DFT results

## IrLaO₄ [P2₁/c], Rh atom occupying an Ir lattice site, 1 in every 4 substituted
vdW-DF-cx results
remark: doubtful: it includes the strain energy of another functional's geometry
energy of substitution: 0.3 eV

## HgCd₃Se₃Te [P3m1]
AM05 results
calculated electronic gap between occupied and empty levels: 0.000 eV

## Ga₆Zn₂Ba [P4/mmm], Li atom occupying a Ga lattice site (10-fold site), 1 in every 24 substituted
DFT (PBEsol) results
N(E) within ~0.4 eV of EF: 0.321 states/eV per atom

## D024 ZrPt3 [P63/mmc]
SG4 results
remark: doubtful: it includes the strain energy of another functional's geometry
E_f: -1.1 eV/atom
lab value: formation enthalpy = -552 kJ/mol (298 K)